crystal	space group	method	remark	electron effective mass m* [mₑ]
CsAlAsH	P3m1	r2SCAN meta-GGA	doubtful	0.22